Calculated properties

Q: What does DFT (r2SCAN) give for a substitutional magnesium impurity at the Σ5 (210)[001] symmetric tilt grain boundary in face-centered cubic copper (one Mg atom per 0.14 nm² of boundary, pulled along its normal at 0 K with the lateral lattice held, 30-site bicrystal 3.6 Å across at its narrowest with boundaries 12 Å apart) (remark: not checked against measurements)?
A: The change in the ideal tensile strength from the clean boundary's is -31.5 %.